the cobalt oxide Co5O8 [#164] was studied in r²SCAN+U+rVV10 (remark: the magnetic order is undecided), where its total magnetic moment per atom equals 0.13 μ_B/atom.
Within r2SCAN, Mn3Co2As5 [P63/mmc] is found to have a volume of 15.9 A^3/atom.
Within r2SCAN, Re2W7B4C7 [#156] is found to have an incompressibility of 390 GPa.
Within r²SCAN+U, RhVO4 [P21] is found to have an O₂ evolution overvoltage of 0.31 V, a free energy change from *OH to *O of 1.54 eV, a Gibbs free energy of OH adsorption of 0.60 eV and an absolute deviation of ΔG_O − ΔG_OH from 1.6 eV of 0.06 eV.
Within B3LYP, BeZn11Cd11CaO24 [#1] is found to have a calculated minimum direct energy gap of 2.16 eV, a density of 5.81 g/cm³ and a decomposition energy (negative if stable) of 37 meV atom⁻¹.
The H interstitial in cobalt nickel gallium antimonide CoNi12Ga2Sb [#123] was studied in r2SCAN, where its H binding energy (one added atom) equals 0.25 eV, its ΔV on adding one H atom equals 1.8 Å^3, its change in total magnetization of the cell upon insertion of one H atom equals 0.65 μB and its net magnetic moment reduction caused by one added H atom equals -0.65 μB.
Within r2SCAN, the (1 1 0) surface of barium rhodium phosphide BaRh2P4 [#139] is found to have a γ_surf of 0.65 J/m^2.
the Lu-Mg compound LuMg2 [#63] was studied in r2SCAN, where its heat of formation equals -0.02 eV/atom.
Within r²SCAN+rVV10, ordered RuTe1.625S0.375 [#146] is found to have a volume of 20.7 A^3/atom.
Ba(O2)2 [P42/mnm] was studied in r2SCAN, where its calculated minimum direct energy gap equals 0.53 eV.
the (1 0 0) Ta3Zn4Sr8SbO20F4 surface [#1] was studied in r²SCAN+rVV10, where its γ_surf equals 1.24 J/m^2.
BeZn7TeSe7 [#1] was studied in the study of doping limits (r²SCAN, against HSE06's band edges), where its n-type doping limit below the CBM equals 0.15 eV and its p-type pinning energy relative to the VBM equals -0.33 eV.